At the transition-state theory on PBE0-D3(BJ) with Lindemann falloff level, the gas-phase reaction BH2OCH(CH2N(CH3)2)(CH3) → CH3N(CH3)CH2CHCH2 + BH2OH (remark: the same calculation in ωB97M-V missed its lab check on main-group rates) shows a common logarithm of the gas-phase rate coefficient in s⁻¹ at 300 °C, N2 pressure 100 Pa of -9.9.
At the RPBE + harmonic transition-state theory on rescaled rev-vdW-DF2 geometries and vibrations level, inward diffusion of H at the Si-terminated CoSi2(111) surface (2.0 H atoms/nm², from its most stable site up to 2.58 Å deep to that 2.58 to 5.16 Å deep, no tunneling) (remark: not checked against measurements; the thin clean slab is slightly more stable with its upper planes slid) shows a rate constant at 200 °C expressed as log₁₀(k/s⁻¹) of 10.7, a rate constant at 300 °C expressed as log₁₀(k/s⁻¹) of 11.2 and a rate constant at 400 °C expressed as log₁₀(k/s⁻¹) of 11.5.